As measured, PtS (cooperite, tetragonal, P42/mmc) has a density of 10.04 g/cm³. When PtS (Fm-3m) is calculated with r²SCAN, the density ρ is 11.93 g/cm^3, the average nearest-neighbour interatomic distance is 2.510 angstrom, the unit-cell parameter a is 5.019 angstrom and the shortest interatomic distance involving Pt is 2.510 angstrom.

We ran PET-OMat-S (machine-learned potential) on MoAlGe (I4mm) and found that its stiffness matrix element C44 is 129.2 GPa and its Poisson's ratio from the Hill-averaged bulk and shear moduli is 0.317.

When trigonal AcFeO6Br (P312) is calculated with HSE06, the largest local spin magnetic moment μ_spin is 1.965 Bohr magnetons.

When rhombohedral Pb2ScBiO6 (R-3) (+1.5% uniaxial strain along [0001]) is calculated with r²SCAN, the theoretical min. direct gap is 1.790 eV.

We ran LDA on trigonal PbHgZn2Te4 (P3m1) and found that its formation enthalpy is -0.2 eV per atom.

We ran PET-OMAD-S (machine-learned potential) on orthorhombic MgGa2GeN4 (Pmm2) (remark: without LO-TO splitting) and found that its top zone-centre optical mode is 744 cm^-1.

When rhombohedral Zr3Se5Te (R3) (-1.5% biaxial strain in the (0001) plane) is calculated with PBEsol, the DOS within ~0.2 eV of EF is 0.104 states/eV per atom.

We ran r²SCAN on orthorhombic Ta3WAl12 (Immm) and found that its cell volume per atom is 15 A^3/atom.

When rhombohedral Sr3Lu4O9 (R3) is calculated with HSE06, the cell volume per atom is 16 A^3/atom.

We ran HSE06 on trigonal In2B4PSb5 (P3m1) (+1.5% biaxial strain in the (0001) plane, other dimensions held) and found that its theoretical band-gap energy is 0.0 eV.

We ran r²SCAN on Ta3Ir2PdGaAlIn (Pm) (+1.5% uniaxial strain along [001]) and found that its cell volume per atom is 16 A^3/atom.

When tetragonal CoNi4 (I4/m) is calculated with BEEF-vdW, the DOS within ~0.2 eV of EF is 1.320 states/eV per atom, the degree of spin polarisation around EF is -75.21 % and the largest local spin magnetic moment μ_spin is 1.717 Bohr magnetons.

We ran rev-vdW-DF2 on monoclinic PtSnSe3 (C2/m) and found that its average electron effective mass is 0.24 m_e.

We ran r²SCAN on orthorhombic Hf2TiO5 (Cmc21) (at 8 GPa) (remark: doubtful: the cell's symmetry or starting geometry may have kept it from a lower structure) and found that its unit-cell parameter a is 3.991 angstrom, its lattice parameter b is 9.821 angstrom, its unit-cell parameter c is 10.38 angstrom, its density ρ is 7.912 g/cm^3, its average nearest-neighbour interatomic distance is 2.012 angstrom and its minimum first-shell coordination distance d_min of Hf is 1.962 angstrom.

We ran r²SCAN on hexagonal Zr4TiC2Se (P-6m2) and found that its formation enthalpy is -0.9 eV per atom.

When SnGe9Si2 (P-4m2) is calculated with vdW-DF-cx (remark: doubtful: it includes the strain energy of another functional's geometry), the formation enthalpy is 0.0 eV per atom.

When hexagonal YNiIn (P-62m) (+3% biaxial strain in the (10-10) plane, other dimensions held) is calculated with r²SCAN, the average nearest-neighbour interatomic distance is 2.834 angstrom, the minimum first-shell coordination distance d_min of Y is 2.965 angstrom and the longest Y–neighbour distance in the first coordination sphere is 3.351 angstrom.

We ran PBEsol on monoclinic NbPt (P2/m) and found that its cell volume per atom is 16 A^3/atom.

We ran LDA on Ti3Mo5 (P4/mmm) (on the lattice of Ti3Co5) and found that its DOS within ~0.2 eV of EF is 0.794 states/eV per atom.

When Pb3SSe2 (C2/c) is calculated with PET-OMAD-S (machine-learned potential), the bulk modulus B is 49 GPa.

We ran PBEsol on hexagonal Ba2CoNiSb2 (P-6m2) and found that its lowest ω_opt(Γ) (< 0 if imaginary) is 58.45 cm^-1.

We ran LDA on Ga2Al4Sb3As3 (P3m1) and found that its formation enthalpy is -0.3 eV per atom.

We ran HSE06+D3(BJ) on trigonal NbTiMoS6 (P3m1) and found that its DOS within ~0.2 eV of EF is 0.264 states/eV per atom.

We ran MACE-MPA-0 (machine-learned potential) on tetragonal YSc2InC (P4/mmm) and found that its formation enthalpy is -0.6 eV per atom.

When tetragonal PtPd2Al (P4/mmm) is calculated with PBEsol, the bulk modulus B is 212 GPa.

When tetragonal PdCuAsO (P4/nmm) (-0.75% biaxial strain in the (001) plane) is calculated with SevenNet-l3i5 (machine-learned potential), the cell volume per atom is 17 A^3/atom.

When InAl2P3 (C2/m) (at 1 GPa) is calculated with LDA (remark: doubtful), the hole conductivity effective mass (directional harmonic mean) is 0.325 m_e.

We ran WC on trigonal Sr2SH2 (P-3m1) and found that its hole conductivity effective mass (directional harmonic mean) is 0.548 m_e and its median energy of optical transitions is 6.234 eV.

We ran AM05 on cubic SrB6 (strontium boride) (Pm-3m) and found that its cell volume per atom is 10 A^3/atom.

We ran r²SCAN on AgIn2Sb (P4/mmm) and found that its DOS within ~0.2 eV of EF is 0.404 states/eV per atom and its Fermi-surface average of vF is 10.61 10⁵ m/s.

We ran PBEsol on SrPbSCl2 (P2/m) (remark: doubtful: it includes the strain energy of another functional's geometry) and found that its formation enthalpy is -1.7 eV per atom.

We ran HSE06+D3(BJ) on triclinic C10Br22 (P-1) (remark: doubtful: the cells may differ in a second way, such as a distortion that only some of them made, so their differences needn't come from the stated change) and found that its theoretical band-gap energy is 0.0 eV.